{"formula": "monoclinic hafnia", "case": "Ir_Hf center, charge +2, spin 3/2, about C1 symmetry, nucleus: Hf with 7 O at 2.02 to 2.40 Å, 3.39 Å from the atom with the most spin", "xc": "DD-PBE0 on HSE06 geometries", "remark": "hardly checked against measurements for such a metal; the ground state is unsure; the isotropic part lacks core polarization", "isotropic component of the ¹⁷⁷Hf hyperfine tensor [MHz]": 5.31, "¹⁷⁷Hf anisotropic hyperfine parameter b (A∥ = a + 2b) [MHz]": 0.64}